Calculated properties

According to r2SCAN+rVV10, CsAuCl2 in P63/mmc has an electron mass (in the ab plane) of 1.1 m_e and an electron mass (along c) of 0.57 m_e.
At the r2SCAN+U level, MgCrSF5 in P-1 shows an electron mass (at 9° from [011]) of 0.82 m_e, an electron mass (at 24° from [101]) of 3.0 m_e and an electron mass (at 19° from [110]) of 8.1 m_e.